RPBE//r2SCAN+rVV10 predicts that the etch step *RuO2 + *O → RuO3(g) (the Ru is an adatom, and takes O from the terrace) on O-covered Ru(0001) (1.0 O atoms per nm² on the terrace) (surface area of 1.01 nm² per cell) (remark: not checked against measurements) has a product desorption energy of 2.72 eV and a ΔE$_{des}$ of the volatile product from its most stable adsorbed configuration located of 3.46 eV.
r2SCAN ΔSCF gives the O-Ga pair (O$_\text{i}$–Ga$_\text{Zn}$) in monoclinic ZnGaInO$_{4}$ (P2/m) (Ga and Zn ordered in rows, charge -1, on the O site with 2 Ga at 1.89 to 1.90 Å and 2 Zn at 1.99 to 2.34 Å, atom: O with 2 Ga at 1.79 to 1.82 Å and 1 Zn at 1.99 Å, part of the defect) (remark: such values missed their lab check) an O 1s binding energy minus its site-averaged value in the defect-free lattice of -1.77 eV, an initial-state contribution to the O 1s core-level shift relative to the average over O sites in the perfect crystal of -2.07 eV and a ΔE$_{B}$(O 1s) due to final-state effects (vs. site-averaged O in the pristine host) of 0.30 eV.
rev-vdW-DF2 predicts that substitutional In on one Al site 4.0 Å below the Al-terminated Al$_{3}$Ti(110) surface (remark: this method missed its lab check on pure metals; not fully relaxed) has a substitution energy E$_{sub}$ with InH$_{3}$ gas minus 3/2 H$_{2}$ as the In reservoir and solid Al as the Al reservoir of -1.24 eV.
a collision-limit estimate on CCSD(T)//PBE0-D3(BJ) predicts that the gas-phase reaction InMe → In + Me (remark: not checked against measurements; spin-orbit coupling is treated only roughly) has a log₁₀ of the upper-bound high-pressure-limit rate coefficient in s⁻¹ at 200 °C of -7.8, a log₁₀ of the upper-bound high-pressure-limit rate coefficient in s⁻¹ at 300 °C of -3.7 and a log₁₀ of the upper-bound high-pressure-limit rate coefficient in s⁻¹ at 400 °C of -0.9.
DFT-r2SCAN gives an O atom (neighbours Ga at 1.81 Å (which has 3 O), Ga at 1.90 Å (4 O), Zn at 2.09 Å (4 O); 2.7 Å from the defect) at an O vacancy (charge +2; the missing O was bonded to 2 Ga and 1 Zn; nearest metals Ga at 2.3 Å, Zn at 2.7 Å, Ga at 3.2 Å, Ga at 3.4 Å and Zn at 3.5 Å) in amorphous multicomponent oxide with In, Ga and Zn cations in a mole ratio of 1:3:2 (remark: not checked against measurements; a learned potential made the glass; without the cell's charged background, about 0.2 eV higher per unit of positive charge; with the core hole its sign may differ) a ΔE$_{B}$(O 1s, initial state) with respect to the pristine-film O average of 0.51 eV and an initial-state contribution to the O 1s binding energy shift, referenced to the same atom with no defect present of 0.49 eV.
r2SCAN-D4//ωB97X-D3(BJ) predicts that gaseous Ir(O)H2 (name: dihydridooxoiridium) (remark: not checked against measurements) has a vertical ionization energy of 9.56 eV, an adiabatic ionization energy (AIE) of 9.02 eV, an electron affinity (vertical) of 1.84 eV, an EA_ad of 2.04 eV and a vertical photodetachment energy of the anion of 2.23 eV.
r2SCAN+rVV10 predicts that the reaction N-H* + MoO2Cl2 → N-MoO2Cl* + HCl (first ligand exchange) on Si(100)-(2×1) with NH$_{2}$-Si-Si-H dimers, all oriented the same way along the row (A = 1.18 nm² per surface cell) has a ZPE shift of the forward reaction barrier, from the adsorbed state of -0.10 eV, a change in the transition-state energy on including ZPE, versus separated reactants of -0.02 eV, a zero-point energy correction to the adsorption energy before reaction of 0.09 eV and a ΔZPE of reaction (separated reactants → separated products) of -0.11 eV.
ωB97M-V//ωB97X-D3(BJ) predicts that the reaction PbBr$_{3}$(g) → PbBr$_{2}$(g) + Br(g) (remark: not checked against measurements) has a bond dissociation energy D_0 of 0.77 eV.